crystal & case & method & remark & result \\
\hline
a-In–Ga–Zn–O with cation ratio In:Ga:Zn = 1:3:2 & Ga atom (bonded to 4 O; 3.71 Å from the defect) at an O vacancy (charge 0; the missing O was bonded to 2 In and 2 Zn; nearest metals Zn at 1.4 Å, In at 1.8 Å, Zn at 2.3 Å, In at 3.1 Å and Zn at 3.2 Å) & DFT-r2SCAN & such values missed their lab check; a learned potential made the glass & nuclear quadrupole coupling constant C_Q of ⁷¹Ga 5.7 MHz; quadrupolar asymmetry 0.67 \\
a-In–Ga–Zn–O with cation ratio In:Ga:Zn = 1:3:6 & Ga atom (bonded to 4 O at 1.83 to 1.89 Å) (the 2nd highest in coupling of 3 such), quenched sample no. 5, free of defects & LAK on r²SCAN geometries & such values missed their lab check; a learned potential made the glass & nuclear quadrupole coupling constant C_Q of ⁷¹Ga 11.8 MHz \\
amorphous In-Ga-Zn oxide (In:Ga:Zn = 3:2:1) & Ga atom (bonded to 4 O; 2.46 Å from the defect) at interstitial H (charge -1; as H on metal; nearest metals In at 1.8 Å, Ga at 2.5 Å, Zn at 2.7 Å, In at 3.0 Å and Ga at 3.1 Å) & LAK on r²SCAN geometries & such values missed their lab check; a learned potential made the glass; usually not the lowest form at this charge & nuclear quadrupole coupling constant C_Q of ⁷¹Ga 10.6 MHz \\
a-GaZnO (Ga:Zn = 5:1) & Ga atom (bonded to 4 O; 3.52 Å from the defect) at an O vacancy (charge +2; the missing O was bonded to 3 Ga and 1 Zn; nearest metals Zn at 2.3 Å, Ga at 2.4 Å, Ga at 2.5 Å, Ga at 2.6 Å and Ga at 3.2 Å) & HSE06 on r²SCAN geometries & such values missed their lab check; a learned potential made the glass; includes a lasting rearrangement of the glass & nuclear quadrupole coupling constant C_Q of ⁷¹Ga -15.6 MHz \\
a-GaZnO (Ga:Zn = 2:1) & Ga atom (bonded to 4 O; 2.52 Å from the defect) at an O vacancy holding one H (charge +1; as H on metal; the missing O was bonded to 2 Ga and 1 Zn; nearest metals Ga at 1.9 Å, Zn at 2.0 Å, Ga at 2.5 Å, Ga at 2.5 Å and Zn at 3.5 Å) & LAK on r²SCAN geometries & such values missed their lab check; a learned potential made the glass; includes a lasting rearrangement of the glass & nuclear quadrupole coupling constant C_Q of ⁷¹Ga 13.3 MHz \\
a-In–Ga–Zn–O with cation ratio In:Ga:Zn = 4:1:1 & Ga atom (bonded to 5 O; 3.99 Å from the defect) at an O vacancy holding one H (charge +1; as H on metal; the missing O was bonded to 3 In; nearest metals In at 2.1 Å, In at 2.2 Å, In at 2.9 Å, In at 3.7 Å and In at 3.7 Å) & DFT-r2SCAN & such values missed their lab check; a learned potential made the glass & nuclear quadrupole coupling constant C_Q of ⁷¹Ga 18.1 MHz; quadrupolar asymmetry 0.85 \\
a-InGaO (In:Ga = 1:1) & Ga atom (bonded to 4 O; 2.36 Å from the defect) at interstitial H (charge -1; as a hydroxyl; nearest metals Ga at 2.4 Å, In at 2.7 Å, In at 2.8 Å, Ga at 3.0 Å and Ga at 3.1 Å) & HSE06 on r²SCAN geometries & such values missed their lab check; a learned potential made the glass; it may ionize in a larger cell; metals trap two of the electrons, and in HSE06 such forms are almost never as stable as charge +1 & nuclear quadrupole coupling constant C_Q of ⁷¹Ga 26.6 MHz \\
a-In–Ga–Zn–O with cation ratio In:Ga:Zn = 2:3:1 & Ga atom (bonded to 4 O; 3.37 Å from the defect) at an O vacancy with one H 3.0 Å away (charge -1; as H on metal; the missing O was bonded to 2 Ga and 1 Zn; the metals nearest to the vacant site are Zn at 1.8 Å, In at 2.0 Å, In at 2.5 Å, Ga at 3.3 Å and Ga at 3.5 Å) & LAK on r²SCAN geometries & such values missed their lab check; a learned potential made the glass; metals trap two of the electrons, and in HSE06 such forms are almost never as stable as charge +1; includes a lasting rearrangement of the glass & nuclear quadrupole coupling constant C_Q of ⁷¹Ga 12.9 MHz \\
a-In–Ga–Zn–O with cation ratio In:Ga:Zn = 1:4:1 & Ga atom (bonded to 4 O; 3.41 Å from the defect) at an O vacancy holding one H (charge -1; as H on metal; the missing O was bonded to 1 In, 1 Ga and 1 Zn; nearest metals Zn at 2.2 Å, Ga at 2.2 Å, In at 2.5 Å, Ga at 2.8 Å and Zn at 3.1 Å) & LAK on r²SCAN geometries & such values missed their lab check; a learned potential made the glass; it may ionize in a larger cell; metals trap two of the electrons, and in HSE06 such forms are almost never as stable as charge +1 & nuclear quadrupole coupling constant C_Q of ⁷¹Ga -16.5 MHz \\
amorphous Ga2O3 & Ga atom (bonded to 4 O; 2.96 Å from the defect) at interstitial H (charge -1; as H on metal; nearest metals Ga at 1.6 Å, Ga at 1.9 Å, Ga at 2.9 Å, Ga at 3.0 Å and Ga at 3.4 Å) & LAK on r²SCAN geometries & such values missed their lab check; a learned potential made the glass; usually not the lowest form at this charge; includes a lasting rearrangement of the glass & nuclear quadrupole coupling constant C_Q of ⁷¹Ga -20.4 MHz \\
amorphous In-Ga oxide (In:Ga = 1:5) & Ga atom (bonded to 4 O at 1.84 to 1.91 Å) (the lower in coupling of 2 such), defect-free, quenched sample 8 & LAK on r²SCAN geometries & such values missed their lab check; a learned potential made the glass & nuclear quadrupole coupling constant C_Q of ⁷¹Ga -17.7 MHz \\
a-In–Ga–Zn–O with cation ratio In:Ga:Zn = 1:2:1 & Ga atom (bonded to 4 O at 1.82 to 1.93 Å) (the lower in coupling of 2 such), quenched sample no. 7, free of defects & LAK on r²SCAN geometries & such values missed their lab check; a learned potential made the glass & nuclear quadrupole coupling constant C_Q of ⁷¹Ga -11.0 MHz \\
a-InGaO (In:Ga = 3:1) & Ga atom (bonded to 4 O at 1.82 to 1.87 Å), quenched sample no. 6, free of defects & LAK on r²SCAN geometries & such values missed their lab check; a learned potential made the glass & nuclear quadrupole coupling constant C_Q of ⁷¹Ga -6.1 MHz \\
amorphous In-Ga-Zn oxide (In:Ga:Zn = 2:1:2) & Ga atom (bonded to 5 O; 3.66 Å from the defect) at an O vacancy (charge +2; the missing O was bonded to 2 In and 1 Zn; nearest metals In at 2.3 Å, Zn at 2.6 Å, Zn at 2.8 Å, In at 2.9 Å and Zn at 3.2 Å) & HSE06 on r²SCAN geometries & such values missed their lab check; a learned potential made the glass & nuclear quadrupole coupling constant C_Q of ⁷¹Ga -23.5 MHz \\
a-GaZnO (Ga:Zn = 1:1) & Ga atom (with a share of the trapped electrons; neighbours O at 1.94, 1.95, 2.03 and 2.05 Å; nearest metal Ga at 2.47 Å; 2.64 Å from the defect) at interstitial H (charge -1; as a hydroxyl; nearest metals Zn at 2.4 Å, Zn at 2.5 Å, Ga at 2.6 Å, Zn at 2.7 Å and Ga at 2.9 Å) & HSE06 on r²SCAN geometries & such values missed their lab check; a learned potential made the glass; metals trap two of the electrons & nuclear quadrupole coupling constant C_Q of ⁷¹Ga -28.4 MHz; quadrupolar asymmetry 0.62 \\
a-GaZnO (Ga:Zn = 1:2) & Ga atom (with a share of the trapped electrons; neighbours O at 1.86, 1.89 and 1.94 Å; nearest metal Ga at 2.47 Å; 3.79 Å from the defect) at interstitial H (charge -1; as a hydroxyl; nearest metals Zn at 2.4 Å, Zn at 2.5 Å, Ga at 2.6 Å, Zn at 2.7 Å and Ga at 3.2 Å) & HSE06 on r²SCAN geometries & such values missed their lab check; a learned potential made the glass; the structure isn't a minimum in HSE06; metals trap two of the electrons, and in HSE06 such forms are almost never as stable as charge +1; includes a lasting rearrangement of the glass & nuclear quadrupole coupling constant C_Q of ⁷¹Ga -21.8 MHz; quadrupolar asymmetry 0.25 \\
a-In–Ga–Zn–O with cation ratio In:Ga:Zn = 1:1:4 & Ga atom (bonded to 4 O at 1.81 to 1.87 Å), quenched sample no. 6, free of defects & r²SCAN with semicore states & such values missed their lab check; a learned potential made the glass & nuclear quadrupole coupling constant C_Q of ⁷¹Ga 13.0 MHz \\
a-InGaO (In:Ga = 1:2) & Ga atom (bonded to 4 O; to 5 O without the defect; 3.31 Å from the defect) at an O vacancy with one H 2.3 Å away (charge -1; as H on metal; the missing O was bonded to 1 In and 3 Ga; the metals nearest to the vacant site are Ga at 1.6 Å, Ga at 1.7 Å, Ga at 2.3 Å, In at 2.7 Å and Ga at 3.3 Å) & LAK on r²SCAN geometries & such values missed their lab check; a learned potential made the glass; metals trap two of the electrons, and in HSE06 such forms are almost never as stable as charge +1 & nuclear quadrupole coupling constant C_Q of ⁷¹Ga -14.3 MHz \\
a-InGaO (In:Ga = 2:1) & Ga atom (bonded to 4 O at 1.84 to 1.89 Å), quenched sample no. 8, free of defects & LAK on r²SCAN geometries & such values missed their lab check; a learned potential made the glass & nuclear quadrupole coupling constant C_Q of ⁷¹Ga -13.8 MHz \\
amorphous In-Ga-Zn oxide (In:Ga:Zn = 1:1:2) & Ga atom (bonded to 4 O; 3.24 Å from the defect) at an O vacancy holding two H (charge 0; as two H on metals; the missing O was bonded to 1 Ga and 2 Zn; nearest metals Ga at 1.9 Å, Zn at 1.9 Å, Zn at 2.1 Å, Zn at 3.1 Å and Ga at 3.3 Å) & DFT-r2SCAN & such values missed their lab check; a learned potential made the glass & nuclear quadrupole coupling constant C_Q of ⁷¹Ga -6.9 MHz; quadrupolar asymmetry 0.12 \\
amorphous In-Ga-Zn oxide (In:Ga:Zn = 10:1:1) & Ga atom (bonded to 4 O; 2.89 Å from the defect) at an O vacancy holding two H (charge 0; as two H on metals; the missing O was bonded to 2 In and 1 Ga; nearest metals In at 1.8 Å, In at 2.1 Å, Ga at 2.9 Å, In at 3.2 Å and In at 3.5 Å) & DFT-r2SCAN & such values missed their lab check; a learned potential made the glass & nuclear quadrupole coupling constant C_Q of ⁷¹Ga 21.2 MHz; quadrupolar asymmetry 0.55 \\